| formula | space group | method | result |
|---|---|---|---|
| Ag₅Pt₂ | C2/m, no. 12 | r²SCAN | closest Pt–Pt contact distance 2.78 Å; shortest Pt–Ag distance 2.81 Å; closest Ag–Ag contact distance 2.83 Å |
| AcMg3Bi3 | R-3 | r2SCAN+rVV10 | shortest Mg–Bi distance 2.92 Å; shortest Ac–Bi distance 3.41 Å |
| Ga₄Nb₃Ti | Pmn2₁, no. 31 | r²SCAN | closest Ga–Ga contact distance 2.69 Å; shortest Nb–Ga distance 2.72 Å; shortest Ti–Ga distance 2.72 Å |
| RhTi₂Zn | P4/mmm, no. 123 | r²SCAN | shortest Ti–Rh distance 2.69 Å; shortest Ti–Zn distance 2.69 Å |
| BFeW | P6̄2m, no. 189 | r²SCAN | shortest Fe–B distance 2.14 Å; shortest W–B distance 2.37 Å |
| NpO₆Tl₅ | C2/m, no. 12 | r²SCAN | shortest Np–O distance 1.98 Å; shortest Tl–O distance 2.53 Å |
| Ni₁₂Si₃V | P4/mmm, no. 123 | r²SCAN | shortest Ni–Si distance 2.43 Å; closest Ni–Ni contact distance 2.45 Å; shortest V–Ni distance 2.46 Å |
| Ba₆IrPd | C2/m, no. 12 | r2SCAN+rVV10 | shortest Ba–Ir distance 3.04 Å; shortest Ba–Pd distance 3.15 Å |
| Cl₆Cs₂Cu₂K | C2/m, no. 12 | r2SCAN+rVV10 | shortest Cu–Cl distance 2.18 Å; shortest K–Cl distance 3.02 Å; shortest Cs–Cl distance 3.45 Å |
| GaMo₃Se₃ | P6₃/m, no. 176 | r²SCAN | shortest Mo–Se distance 2.62 Å; shortest Ga–Se distance 3.26 Å |
| AgLa₅S₈ | I4̄, no. 82 | r²SCAN | shortest Ag–S distance 2.87 Å; shortest La–S distance 2.88 Å |
| Cl₅EuRb₂ | Pnma, no. 62 | r2SCAN+rVV10 | shortest Eu–Cl distance 2.70 Å; shortest Rb–Cl distance 3.23 Å |
| AsBrF₆Rb₂ | C2/m, no. 12 | r²SCAN | shortest As–F distance 1.73 Å; shortest Rb–F distance 2.96 Å; shortest Rb–Br distance 3.58 Å |
| C13H8BrClFNO | P-1 | r2SCAN+rVV10 | shortest C–Cl distance 1.74 Å; shortest C–Br distance 1.89 Å |
| Ba₂F₆OSn | Cc, no. 9 | r²SCAN | shortest Sn–O distance 1.95 Å; shortest Sn–F distance 2.01 Å; shortest Ba–F distance 2.62 Å |
| C₁₁H₁₂N₄S₂ | P1̄, no. 2 | r2SCAN+rVV10 | shortest H–N distance 1.03 Å; shortest C–H distance 1.08 Å; shortest C–N distance 1.29 Å; closest N–N contact distance 1.36 Å; closest C–C contact distance 1.38 Å; shortest C–S distance 1.69 Å |
| CrIn₅Zr | P4/mmm, no. 123 | r²SCAN | shortest Cr–In distance 2.78 Å; closest In–In contact distance 3.18 Å; shortest Zr–In distance 3.18 Å |
| CaCeFeN₃ | P2₁/m, no. 11 | r²SCAN | shortest Fe–N distance 1.87 Å; shortest Ce–N distance 2.29 Å; shortest Ca–N distance 2.45 Å |
| AlCr₂Te₆Tl₂ | C2/m, no. 12 | r2SCAN+rVV10 | shortest Cr–Te distance 2.74 Å; shortest Al–Te distance 2.77 Å; shortest Tl–Te distance 3.33 Å |
| GaInS₅Sn₂ | Cmc2₁, no. 36 | r2SCAN+rVV10 | shortest Ga–S distance 2.24 Å; shortest In–S distance 2.59 Å; shortest Sn–S distance 2.65 Å |
| Co₅Ga₄Zn | P4/mmm, no. 123 | r²SCAN | shortest Co–Ga distance 2.44 Å; shortest Co–Zn distance 2.50 Å |
| Br₂CdFTl | P2₁/m, no. 11 | r2SCAN+rVV10 | shortest Cd–F distance 2.20 Å; shortest Tl–F distance 2.59 Å; shortest Cd–Br distance 2.72 Å |
| FSe₄Tc₃ | P1̄, no. 2 | r2SCAN+rVV10 | shortest Tc–F distance 1.94 Å; shortest Tc–Se distance 2.49 Å |
| C10H4O2S2 | P21/c | r2SCAN+rVV10 | shortest C–H distance 1.08 Å; shortest C–O distance 1.23 Å; closest C–C contact distance 1.37 Å; shortest C–S distance 1.71 Å |